First-principles data

According to HSE06 ΔSCF on r²SCAN+rVV10 geometries, a Hf atom (in a molecule with no bond to the surface; bonded to O and 11 C) of intact adsorbed Hf(MeCp)2Me(OMe) on hydroxylated α-Al$_{2}$O$_{3}$(0001) slab carrying 15.3 bridging OH groups per square nanometer of surface (surface concentration Γ = 0.73 nm⁻²) (remark: its lab check passed, but had no case like this; its calibration, in a metal, may not carry over; less sure for a transition metal in a compound) has an E$_{B}$(Hf 4f7/2) (adsorbate-free surface E$_{vac}$ = 0, calibrated to one experimental line) of 20.06 eV.
At the LAK on r²SCAN geometries level, an In atom (neighbours O at 2.04, 2.12, 2.14 and 2.36 Å; H at 1.81 Å; nearest metal In at 3.09 Å; 1.81 Å from the defect) at an O vacancy holding one H (charge +1; as H on metal; the missing O was bonded to 3 In; nearest metals In at 2.0 Å, In at 2.3 Å, In at 2.4 Å, In at 3.1 Å and In at 3.2 Å) in amorphous In-Zn oxide (In:Zn = 2:1) (remark: such values missed their lab check, which had only other elements; a learned potential made the glass; the structure isn't a minimum in HSE06) shows a C_Q (e²qQ/h) of ¹¹⁵In of -179 MHz and an EFG asymmetry parameter η of 0.61.
According to transition-state theory on PBEsol, one Ag adatom on graphene stretched biaxially by 1.5% (remark: the same calculation in r2SCAN+rVV10 missed its lab check on barriers; the prefactor is assumed, and may be tenfold off; only a scale, as the barrier is under 3 kT) has a hopping rate per path in the easiest direction at 25 °C of 4.2e+12 s⁻¹, a hopping rate per path in the easiest direction at 100 °C of 5.7e+12 s⁻¹, a hopping rate per path in the easiest direction at 250 °C of 8.7e+12 s⁻¹ and a hopping rate per path in the easiest direction at 400 °C of 1.2e+13 s⁻¹.
According to PBEsol on r²SCAN geometries, the recoil ejection of Mo from the surface of (110) surface of molybdenum, initially bare, with 3.6 fluorine atoms added per square nanometer (0 K, 0.84 nm² cell, Mo kicked outward along the normal, 10 Mo-Mo and 1 Mo-F bonds to the surface, 1.43 Å below the topmost atom) (remark: the same calculation in r2SCAN missed its lab check on differences between elements' cohesive energies) has an energy cost of removing a neutral molybdenum atom with all atomic positions fixed of 8.80 eV.
According to DFT-HSE06, oxygen vacancy with incorporated hydrogen near the interface between amorphous HfO$_{2}$ and the amorphous InGaZnO$_{4}$ beneath it (d$_{int}$ = 2.0 Å (in a-InGaZnO$_{4}$, from interface #2)) (remark: one site in one model; shallow levels aren't counted; the passivant doesn't stay bonded at the defect; includes a wider rearrangement of the stack; its depth differs with its charge) has an only stable charge state within the gap of amorphous InGaZnO$_{4}$ of 3 e.
According to r²SCAN on HSE06 geometries, a lattice vacancy neighboring a substitutional antimony dopant in Ge (at the measured lattice, charge -2, spin 1/2, about Cs symmetry, nucleus: Ge with 4 Ge at 2.46 to 2.52 Å, 4.46 Å from the atom with the most spin, mean of 2 alike) (remark: probably depends on the cell's size; the isotropic part lacks core polarization) has an isotropic ⁷³Ge hyperfine constant of -5.52 MHz and a b(⁷³Ge) (hyperfine tensor with A∥ = a + 2b) of -0.84 MHz.
At the DFT-r2SCAN level, a rhodium-on-hafnium substitution in tetragonal HfO$_{2}$ shows a d$_{min}$(Rh–O), q = +4 of 1.88 Å, an off-centre displacement of the Rh atom at charge +4 of 0.39 Å, a d$_{min}$(Rh–O), q = +3 of 1.91 Å, an off-centre displacement of the Rh atom at charge +3 of 0.30 Å, a d$_{min}$(Rh–O), q = +1 of 1.87 Å and an off-centre displacement of the Rh atom at charge +1 of 0.35 Å.
According to PBEsol on HSE06 geometries, an oxygen-site vacancy neighboring a calcium-on-gallium substitution in β-Ga$_{2}$O$_{3}$ (charge 0, spin 1/2, on the O site with 3 Ga at a mean 1.91 Å and the Ga site with 6 O at a mean 2.00 Å, about C1 symmetry, nucleus: O with 3 Ga at 1.83 to 1.95 Å, 1.83 Å from the atom with the most spin) (remark: this charge is never the stable one) has an isotropic ¹⁷O HFCC of -45.7 MHz, an A$_{dip}$(¹⁷O) (A∥ = A$_{iso}$ + 2A_dip) of -10.1 MHz, a ¹⁷O quadrupole coupling constant of 6.59 MHz and a ∫(ρ↑ − ρ↓) dV over the atom's Voronoi cell of 0.065 electrons.
According to r²SCAN+rVV10//rev-vdW-DF2, the step Ru(acac)2(CO)$_{2}$* → Ru(acac)(CO)$_{2}$* + acac* on an Ru(0001) slab carrying 23.9 preadsorbed B per nm² (1.59 nm² cell, acac: acetylacetonate) (remark: the same calculation in rev-vdW-DF2 missed its lab check on clean surfaces' barriers; the surface itself rearranges; the search may have missed a lower arrangement of the layer; only an estimate, as no saddle converged; the clean surface's value is doubtful; it binds differently on the clean surface) has a coverage-induced shift of the transition-state energy from its clean-surface value, both relative to the gas phase of 2.83 eV.
At the DFT-r2SCAN level, an interstitial oxygen atom neighboring a beryllium-on-silicon substitution in 4H-SiC in P6$_{3}$mc (4H polytype, charge 0, on the Si site with 4 C at 1.89 to 1.90 Å, atom: C with 1 O at 1.58 Å and 3 Si at 1.86 to 2.00 Å, 1.6 Å from the defect) shows a C Bader charge q (ground state) of -1.59 e and a shift in the QTAIM atomic charge of C from its value in the defect-free crystal of 1.14 e.
According to TASK on r²SCAN geometries, Be-substituted SiGe (F-43m, 1.56% Be occupancy on the Ge site, 3.7×10²⁰ cm⁻³) (periodically doped ordered alloy, neutral impurities, r2SCAN cell parameters from before doping, excluding SOC) (remark: not checked against measurements) has an E$_{V}$ − E$_{F}$ (undoped host with the same number of holes in jellium) of 0.329 eV.
At the RPBE//rev-vdW-DF2 level, Ir(CH$_{2}$CHCH$_{2}$)$_{3}$* → Ir(CH$_{2}$CHCH$_{2}$)$_{2}$* + CH$_{2}$CHCH$_{2}$* on CO-precovered Ir(111) (5.6 CO/nm²) (surface cell area 1.61 nm²) (remark: the barrier may be too high, as the path starts above the reactants' lowest state; no saddle was found on the path; it binds differently on the clean surface; the clean surface's value is doubtful) shows a coverage-induced shift of the proposed path's energy maximum (vs. clean surface, gas-phase reference) of 0.38 eV.
At the transition-state theory on r²SCAN+rVV10 level, the reaction O-SiH3* + MeOH → O-SiH2(OMe)* + H2 (co-reactant's ligand exchange; following O-H* + SiH3(NiPr2) → O-SiH3* + HNiPr2; the grafted Si is bonded to one O of the surface) on α-cristobalite SiO$_{2}$(101) surface with 4.9 single silanol groups/nm² (1.63 nm² supercell) (remark: this method missed its lab check on barriers; a higher saddle may lie on the way) shows a log10 of the rate constant (s⁻¹) for reaction from the adsorbed state at 300 °C of -0.4 and a log10 of the rate constant (s⁻¹) for reaction from the adsorbed state at 400 °C of 1.2.
According to DFT-PBEsol, the 8-formula-unit perovskite SrHfO$_{3}$ cell containing 1 Zn in place of Hf and 1 vacant O site (0 K clamped monodomain response, lowest-energy atomic arrangement found, zero-stress geometry in P1, axes a$_{pc}$ ≤ b$_{pc}$ ≤ c$_{pc}$) (remark: the same calculation in r2SCAN+rVV10 missed its lab check) has a mean zero-frequency dielectric permittivity ε(0) of 26.6, a static relative permittivity along the a axis of 28.7, a zero-frequency dielectric constant for E ∥ b of 26.0 and a static ε$_{r}$ along c of 25.2.
According to r²SCAN+rVV10, initially bare Al(100), after adsorbing 9.4 N per nm² (1.27 nm² cell) (remark: a rebuilt layer, which a real surface needn't reach) has an initial mean Bader charge on lifted surface Al with 3 bonds to added N of 0.00 e, an average Bader charge after modification on lifted surface Al bonded to 3 added N of 2.45 e, a mean interatomic distance r(Al–Al) in the intact back bonds before the surface is modified, for a lifted surface Al that goes on to bind 3 added N of 2.820 Å and a post-modification mean bond distance of intact back bonds to Al for lifted surface Al coordinated by 3 added N of 3.075 Å.
At the DFT-HSE06 level, a potassium-on-zinc substitution in ZnTe (chemical potentials referenced to the elemental phases) (remark: not checked against measurements) shows a defect formation energy at mid-gap of 1.14 eV, a defect charge state q (E$_{F}$ at midgap) of -1 e, a formation energy E$_{f}$ of the defect with charge 0 for a Fermi level at the top of the valence band of 1.85 eV and a formation energy E$_{f}$ of the defect with charge -1 for a Fermi level at the top of the valence band of 2.30 eV.
According to r²SCAN with a full core hole, an O atom (neighbours Ga at 1.85 Å (which has 5 O), Zn at 1.93 Å (4 O), Zn at 2.02 Å (4 O)) in amorphous ternary oxide containing gallium and zinc in a mole ratio of 2 to 1 (pristine, quenched model 5, 1 eV broadening, energies calibrated against the measured ZnO peak) (remark: such values missed their lab check; a learned potential made the glass) has an oxygen K-edge photoabsorption onset (defined by σ reaching 0.25 Mb) of 532.09 eV, an O K-edge XAS centroid (528–548 eV) of 538.53 eV, an O K-edge XANES peak energy (peak 1 of 3) of 534.2 eV, an energy position of oxygen K-edge XANES peak 2 of 3 of 539.9 eV and a photon energy at the 3rd of 3 O K-edge absorption maxima of 543.4 eV.
At the HISS level, interstitial H near the interface of HfO2 on GaAs(110) (1.9 Å into the GaAs from interface 2, the lower (110) face of GaAs against HfO2, bonded to 1 As + 1 Ga at charge +1, bonded to 1 Ga at charge -1) (remark: one site in one model; a metastable level in HSE06; its depth differs with its charge; the same calculation in HSE06 missed its lab check) shows a Fermi level position above the GaAs VBM where the stable charge state changes between +1 and 0 of 1.25 eV.
According to HSE06 ΔSCF on r²SCAN geometries, a Ga atom (with a share of the trapped electrons; neighbours O at 1.87, 1.91 and 1.94 Å; nearest metal Zn at 2.46 Å; 1.51 Å from the defect) at an O vacancy with one H 2.1 Å away (charge -1; as H on metal; the missing O was bonded to 1 Ga and 3 Zn; the metals nearest to the vacant site are Ga at 1.5 Å, Zn at 1.7 Å, Zn at 1.8 Å, Zn at 2.0 Å and Zn at 3.3 Å) in amorphous In-Ga-Zn-O (In:Ga:Zn = 1:1:2) (remark: not checked against measurements; a learned potential made the glass; it may ionize in a larger cell; metals trap two of the electrons, and in HSE06 such forms are almost never as stable as charge +1; without the cell's charged background, about 0.2 eV higher per unit of positive charge) has a Ga 2p chemical shift in binding energy, referenced to the average of all Ga sites in the defect-free film of -0.71 eV.
At the DFT-HSE06 level, polar orthorhombic (Pca21) Hf$_{0.5}$Zr$_{0.5}$O$_{2}$ with Y on 12.5% of the cation sites and F on 6.25% of the anion sites (zero pressure, one Hf$_{14}$Zr$_{14}$Y$_{4}$O$_{60}$F$_{4}$ SQS) (remark: not checked against measurements) shows a lattice parameter a of 5.294 Å, a lattice constant b of 5.087 Å and a c-axis lattice constant of 5.124 Å.
According to r²SCAN with half a core hole, an O atom (neighbours Ga at 2.02 Å (which has 4 O), In at 2.10 Å (5 O), Ga at 2.20 Å (5 O), In at 2.23 Å (5 O); 2.4 Å from the defect) at an O vacancy (charge 0; the missing O was bonded to 3 In and 1 Ga; nearest metals Ga at 1.8 Å, In at 2.0 Å, In at 2.0 Å, In at 2.8 Å and In at 3.6 Å) in amorphous ternary oxide containing indium and gallium in a mole ratio of 1 to 2 (remark: such values missed their lab check; a learned potential made the glass) has an O K-edge XAS onset shift vs. the same atom in the defect-free structure of -0.52 eV and an E$_{centroid}$(with defect) − E$_{centroid}$(without defect) for the same atom's O K-edge absorption of -0.49 eV.
According to DFT-HSE06, a silicon-on-gallium substitution in ordered Ga$_{0.75}$Al$_{0.25}$P in P-43m (chemically ordered alloy, elemental reservoirs (Δμ$_{i}$ = 0 for all species)) (remark: not checked against measurements) has a defect formation energy at mid-gap of 0.83 eV, a defect charge state q (E$_{F}$ at midgap) of 1 e, a formation energy E$_{f}$ of the defect with charge +1 for a Fermi level at the top of the valence band of -0.32 eV and a formation energy E$_{f}$ of the defect with charge 0 for a Fermi level at the top of the valence band of 1.76 eV.
According to r²SCAN on HSE06 geometries, F on O's site next to Ti on Mg's site in MgO in Fm-3m (charge +1, spin 1, about C4v symmetry, nucleus: O with 6 Mg at 2.09 to 2.10 Å, 4.69 Å from the atom with the most spin, mean of 4 alike) has a ¹⁷O quadrupole coupling constant of -0.03 MHz and a ∫(ρ↑ − ρ↓) dV over the atom's Voronoi cell of 0.001 electrons.
At the rev-vdW-DF2 level, splitting of SiI$_{3}$CH$_{3}$* into CH$_{3}$* + SiI$_{3}$* on the mixed silicon/titanium-terminated Ti$_{5}$Si$_{3}$(0001) surface (remark: this method missed its lab check; the program warned about an electronic state; it probably has a faster way to split; only an estimate, as no saddle converged; further bonds break past the saddle) shows an activation energy (E$_{a}$) relative to the adsorbed reactant state of 0.46 eV and a transition-state energy relative to the gas-phase reactant of -1.36 eV.